Calculated properties

| crystal | space group | method | remark | result |
|---|---|---|---|---|
| cubic SrF2(110)/orthorhombic PbZrO3(100) heterointerface, coincidence cell 2 | - | r²SCAN+rVV10 with HSE06 band edges | - | VBM of SrF2 relative to PbZrO3 -4.04 eV; CBM of SrF2 relative to PbZrO3 1.50 eV |
| SrZnO2 | Pnma | r²SCAN | - | formation energy per atom -2.32 eV atom⁻¹ |
| hexagonal ScB2(11-20) covered by body-centered tetragonal In(101), coincidence cell 4 | - | r²SCAN+rVV10 | - | work per unit area to separate the interface into two free surfaces 2.12 J m⁻²; smallest cross-interface atomic separation 2.55 Å; contact potential 0.181 eV |
| trigonal CaMg2As2(0001)/fergusonite GdNbO4(22-1) heterointerface, coincidence cell 2 | - | r²SCAN+rVV10 with HSE06 band edges | 4f levels left out | VBM of CaMg2As2 relative to GdNbO4 3.73 eV; CBM of CaMg2As2 relative to GdNbO4 0.388 eV |
| tetragonal CuAl2(110)/hexagonal LaSeF(10-10) contact, coincidence cell 2 | - | r²SCAN+rVV10 with HSE06 band edges | this method failed a lab check: a barrier's change between two metals on one substrate | Ec − EF at the interface 0.413 eV; EF − Ev at the interface 2.03 eV |
| tetragonal BaTiO3(100) covered by cubic InAs(100) | - | r²SCAN+rVV10 | - | work per unit area to separate the interface into two free surfaces 0.736 J m⁻²; smallest cross-interface atomic separation 2.24 Å; dipole potential step across the interface 0.463 eV |
| Ge0.875Si0.125/Ge0.71875Si0.28125 heterojunction on Si(001) | - | HSE06 + spin-orbit coupling | - | CBM of Ge0.71875Si0.28125 relative to Ge0.875Si0.125 -0.0706 eV; VBM of Ge0.875Si0.125 relative to Ge0.71875Si0.28125 0.167 eV; calculated bandgap of Ge0.875Si0.125 0.534 eV; calculated bandgap of Ge0.71875Si0.28125 0.630 eV |
| InSe(0001) (P-6m2) covered by cubic GeTe(100), coincidence cell 2 | - | r²SCAN+rVV10 | - | work per unit area to separate the interface into two free surfaces 0.284 J m⁻²; smallest cross-interface atomic separation 3.54 Å; dipole potential step across the interface -0.108 eV |
| fcc Rh(111) covered by hexagonal Pt2Si3(0001) | - | r²SCAN+rVV10 | - | work per unit area to separate the interface into two free surfaces 3.99 J m⁻²; smallest cross-interface atomic separation 2.24 Å; contact potential -0.498 eV |
| Pnma PtSi(100) on P63/mmc AuSn(10-11) | - | r²SCAN+rVV10 | - | work per unit area to separate the interface into two free surfaces 1.99 J m⁻²; smallest cross-interface atomic separation 2.42 Å; contact potential 0.717 eV |
| fcc Pt(111)/cubic SiC2N4(111) contact | - | r²SCAN+rVV10 with HSE06 band edges | this method failed a lab check: a barrier's change between two metals on one substrate | Ec − EF at the interface 3.42 eV; EF − Ev at the interface 2.14 eV |
| In2Se3-oct on In2Se3-tet | - | HSE06 with r²SCAN's spin-orbit shift | unreliable, as it has next to no gap | calculated bandgap of In2Se3-tet 1.50 eV; calculated bandgap of In2Se3-oct 1.50 eV |
| hexagonal SrCuAs(10-10) covered by hexagonal MoC(10-10) | - | r²SCAN+rVV10 | this method failed a lab check: work of separation | work per unit area to separate the interface into two free surfaces 1.67 J m⁻² |
| monolayer BiTeI stacked on monolayer ZrSeS | - | HSE06 with r²SCAN's spin-orbit shift | - | calculated bandgap of ZrSeS 1.38 eV; calculated bandgap of BiTeI 1.17 eV |
| barium zinc niobate | No. 164 | r²SCAN | - | calculated bandgap 3.36 eV |
| α-NdB3O6(10-1) covered by orthorhombic BiInO3(110) | - | r²SCAN+rVV10 | - | work per unit area to separate the interface into two free surfaces 0.836 J m⁻²; smallest cross-interface atomic separation 2.38 Å; dipole potential step across the interface -0.804 eV |